We ran HSE06+rVV10 on r²SCAN+rVV10 geometries on single Cd atom on S-deficient freestanding monolayer 1T-SnS<sub>2</sub>, with a closest pair of S atoms removed from the top and bottom surfaces (remark: the same calculation in r2SCAN+rVV10 missed its lab check) and found that its E<sub>bind</sub> at the most favourable binding site, free-atom reference, positive when bound is 0.73 eV, its ΔE<sub>TS</sub> for atom permeation, referenced to the gas-phase atom is -0.12 eV, its energy change from an adatom on the pristine sheet to the most stable site is -0.48 eV and its saddle-point energy for permeation through the sheet, relative to an adatom on the pristine sheet is 0.13 eV.